## Si3≡C• dangling bond near the SiO2/4H-SiC polar-face interfaces, model 4, 0.8 Å into the 4H-SiC from interface 2, the C face, (000-1), of 4H-SiC against SiO2, total charge 0, reaction: C• + H2 → C-H + H
HSE results
remark: one path at one site in one model; the reactants have a lower arrangement; this method missed its lab check
formation energy of the initial state from the neutral dangling bond and gas-phase H2: 0.91 eV

## a Si dangling bond (backed by three N) near the interface of Si3N4 on the polar faces of Al0.25Ga0.75N, 5.1 Å into the amorphous Si3N4 from interface 2, the N face, (000-1), of Al0.25Ga0.75N against Si3N4, total charge 0, reaction: Si• + H2 → Si-H + H
LC-ωPBE results
remark: one path at one site in one model; not checked against measurements
formation energy of the initial state from the neutral dangling bond and gas-phase H2: 0.41 eV
ΔE_TS vs. DB⁰ + H2(g): 0.85 eV
ΔE_FS vs. DB⁰ + H2(g): 0.61 eV
reaction energy at infinite separation of reactants and products: 0.42 eV

## N DB with three Ga back bonds near the Al2SiO5/(0001) GaN interface, 1.0 Å into the GaN from interface 2, the N face, (000-1), of GaN against Al2SiO5, total charge 0, reaction: N• + H2 → N-H + H
HSE results
remark: one path at one site in one model; not checked against measurements
formation energy of the initial state from the neutral dangling bond and gas-phase H2: 0.19 eV
ΔE_TS vs. DB⁰ + H2(g): 0.43 eV
ΔE_FS vs. DB⁰ + H2(g): -0.24 eV
reaction energy at infinite separation of reactants and products: -0.33 eV

## N DB with three Al back bonds near the Al2O3/(0001) Al0.25Ga0.75N interface, 1.1 Å into the Al0.25Ga0.75N from interface 2, the N face, (000-1), of Al0.25Ga0.75N against Al2O3, total charge 0, reaction: N• + H2 → N-H + H
r²SCAN+rVV10 results
remark: one path at one site in one model; the start was held apart, and is no minimum; the H2 is bound to the site; the released atom ends up bonded, not free; not checked against measurements
formation energy of the initial state from the neutral dangling bond and gas-phase H2: 0.39 eV

## Si dangling bond back-bonded to three O atoms near the SiO2/Si(001) interface, 3.1 Å into the amorphous SiO2 from interface 1, total charge 0, reaction: Si• + H2 → Si-H + H
r²SCAN+rVV10 results
remark: one path at one site in one model; an end point may not be fully relaxed; the same calculation in HSE06 missed its lab check
formation energy of the initial state from the neutral dangling bond and gas-phase H2: -0.12 eV
ΔE_TS vs. DB⁰ + H2(g): 0.34 eV
reaction energy at infinite separation of reactants and products: 0.36 eV

## dangling bond on a Si atom back-bonded to two Si atoms and one Ge atom near the interface of nitrided SiO2 with Si0.75Ge0.25(110) pseudomorphically strained to Si, 0.6 Å into the Si0.75Ge0.25 from interface 1, total charge 0, reaction: Si• + H2 → Si-H + H
r²SCAN results
remark: one path at one site in one model; the released atom ends up bonded, not free; the same calculation in HSE06 missed its lab check
formation energy of the initial state from the neutral dangling bond and gas-phase H2: 0.25 eV
ΔE_TS vs. DB⁰ + H2(g): 1.22 eV
ΔE_FS vs. DB⁰ + H2(g): 0.54 eV
reaction energy at infinite separation of reactants and products: 1.23 eV

## threefold-coordinated Si atom bonded to two Si and one O, close to the Al2O3/Si(001) interface, 0.6 Å into the Si from interface 2, the lower (001) face of Si against Al2O3, total charge 0, reaction: Si• + H2 → Si-H + H
r²SCAN+rVV10 results
remark: one path at one site in one model; the released atom ends up bonded, not free; the same calculation in HSE06 missed its lab check
formation energy of the initial state from the neutral dangling bond and gas-phase H2: -0.02 eV
ΔE_TS vs. DB⁰ + H2(g): 0.87 eV
reaction energy at infinite separation of reactants and products: 1.13 eV

## •Si≡Si3 defect near the HfO2/Si(001) interface, 0.7 Å into the Si from interface 2, the lower (001) face of Si against HfO2, total charge 0, reaction: Si• + H2 → Si-H + H
HISS results
remark: one path at one site in one model; the bonds that change differ from those named; the released atom ends up bonded, not free; the same calculation in HSE06 missed its lab check
formation energy of the initial state from the neutral dangling bond and gas-phase H2: 0.03 eV
ΔE_TS vs. DB⁰ + H2(g): 0.89 eV
ΔE_FS vs. DB⁰ + H2(g): 0.00 eV
reaction energy at infinite separation of reactants and products: 1.02 eV

## an N dangling bond (backed by two Ga and one Al) near the interface of SiO2 on the polar faces of Al0.25Ga0.75N, 0.8 Å into the Al0.25Ga0.75N from interface 2, the N face, (000-1), of Al0.25Ga0.75N against SiO2, total charge 0, reaction: N• + H2 → N-H + H
r²SCAN results
remark: one path at one site in one model; the start is hardly a minimum; the reactants have a lower arrangement; not checked against measurements
formation energy of the initial state from the neutral dangling bond and gas-phase H2: 0.55 eV

## unsaturated bond on a Ga atom bonded to three N atoms, close to the interface of HfO2 on GaN(0001), 0.7 Å into the GaN from interface 1, the Ga face, (0001), of GaN against HfO2, total charge 0, reaction: Ga• + H2 → Ga-H + H
LC-ωPBE results
remark: one path at one site in one model; the released atom ends up bonded, not free; not checked against measurements
formation energy of the initial state from the neutral dangling bond and gas-phase H2: 0.31 eV
reaction energy at infinite separation of reactants and products: 0.88 eV

## threefold-coordinated Ge atom bonded to two Ge and one O, close to the Al2O3/Ge(001) interface, 0.3 Å into the Ge from interface 2, the lower (001) face of Ge against Al2O3, total charge 0, reaction: Ge• + H2 → Ge-H + H
HISS results
remark: one path at one site in one model; the released atom ends up bonded, not free; an end point may not be fully relaxed; the path dips below its start; not checked against measurements
formation energy of the initial state from the neutral dangling bond and gas-phase H2: 0.28 eV

## threefold-coordinated Si atom with one dangling bond and three C neighbours, near the interface between Al2O3 and 4H-SiC(0001), 0.8 Å into the 4H-SiC from interface 1, the Si face, (0001), of 4H-SiC against Al2O3, total charge 0, reaction: Si• + H2 → Si-H + H
r²SCAN+rVV10 results
remark: one path at one site in one model; the same calculation in HSE06 missed its lab check
formation energy of the initial state from the neutral dangling bond and gas-phase H2: 0.06 eV
ΔE_TS vs. DB⁰ + H2(g): 0.57 eV
ΔE_FS vs. DB⁰ + H2(g): 0.49 eV
reaction energy at infinite separation of reactants and products: 0.71 eV

## a Ga dangling bond (backed by three N) near the interface of SiO2 on the polar faces of GaN, 0.7 Å into the GaN from interface 1, the Ga face, (0001), of GaN against SiO2, total charge 0, reaction: Ga• + H2 → Ga-H + H
r²SCAN+rVV10 results
remark: one path at one site in one model; the released atom ends up bonded, not free; not checked against measurements
formation energy of the initial state from the neutral dangling bond and gas-phase H2: -0.12 eV
ΔE_TS vs. DB⁰ + H2(g): 0.70 eV
ΔE_FS vs. DB⁰ + H2(g): 0.49 eV
reaction energy at infinite separation of reactants and products: 1.30 eV

## Ge-centred dangling bond with Si₂Ge back-bonds near the SiO2/Si0.5Ge0.5(001) interface with Si0.5Ge0.5 at its own relaxed lattice constant, 1.4 Å into the Si0.5Ge0.5 from interface 1, total charge 0, reaction: Ge• + H2 → Ge-H + H
RPBE results
remark: one path at one site in one model; the released atom ends up bonded, not free; the same calculation in HSE06 missed its lab check
formation energy of the initial state from the neutral dangling bond and gas-phase H2: 0.55 eV
ΔE_TS vs. DB⁰ + H2(g): 1.99 eV
ΔE_FS vs. DB⁰ + H2(g): 1.02 eV
reaction energy at infinite separation of reactants and products: 1.79 eV

## near-interface Si dangling bond (back bonds: 2 Si, 1 O) in a HfO2/SiO2/Si(001) stack, 0.5 Å into the Si from interface 4, the lower (001) face of Si against SiO2, total charge 0, reaction: Si• + H2 → Si-H + H
LC-ωPBE results
remark: one path at one site in one model; the released atom ends up bonded, not free; the same calculation in HSE06 missed its lab check
formation energy of the initial state from the neutral dangling bond and gas-phase H2: -0.11 eV
ΔE_TS vs. DB⁰ + H2(g): 0.89 eV
reaction energy at infinite separation of reactants and products: 0.79 eV

## •Ge≡Ge3 defect near the SiO2/Ge(001) interface, 1.1 Å into the Ge from interface 2, total charge 0, reaction: Ge• + H2 → Ge-H + H
HSE results
remark: one path at one site in one model; not checked against measurements
formation energy of the initial state from the neutral dangling bond and gas-phase H2: -0.03 eV
ΔE_TS vs. DB⁰ + H2(g): 1.47 eV
ΔE_FS vs. DB⁰ + H2(g): 1.43 eV
reaction energy at infinite separation of reactants and products: 1.44 eV

## threefold-coordinated In atom (two As neighbors, one O neighbor, one dangling bond) near the HfO2/In-terminated InAs(001) interface, 0.3 Å into the InAs from interface 1, the upper cation-terminated (001) face of InAs against HfO2, total charge 0, reaction: In• + H2 → In-H + H
LC-ωPBE results
remark: one path at one site in one model; the released atom ends up bonded, not free; not checked against measurements
formation energy of the initial state from the neutral dangling bond and gas-phase H2: 0.19 eV
ΔE_TS vs. DB⁰ + H2(g): 1.61 eV
ΔE_FS vs. DB⁰ + H2(g): 1.05 eV
reaction energy at infinite separation of reactants and products: 1.64 eV

## unsaturated bond on a Ga atom bonded to three As atoms, close to the interface of HfO2 on GaAs(110), 1.0 Å into the GaAs from interface 1, the upper (110) face of GaAs against HfO2, total charge 0, reaction: Ga• + H2 → Ga-H + H
r²SCAN results
remark: one path at one site in one model; the H2 is bound to the site; the released atom ends up bonded, not free; not checked against measurements
formation energy of the initial state from the neutral dangling bond and gas-phase H2: 0.32 eV
ΔE_TS vs. DB⁰ + H2(g): 1.04 eV
reaction energy at infinite separation of reactants and products: 1.52 eV

## Ga dangling bond with two As and one O back-bond near the Al2O3/Ga-terminated GaAs(001) interface, 0.5 Å into the GaAs from interface 2, the lower cation-terminated (001) face of GaAs against Al2O3, total charge 0, reaction: Ga• + H2 → Ga-H + H
HISS results
remark: one path at one site in one model; the released atom ends up bonded, not free; not checked against measurements
formation energy of the initial state from the neutral dangling bond and gas-phase H2: 0.29 eV
ΔE_TS vs. DB⁰ + H2(g): 0.94 eV
ΔE_FS vs. DB⁰ + H2(g): 0.18 eV
reaction energy at infinite separation of reactants and products: 1.19 eV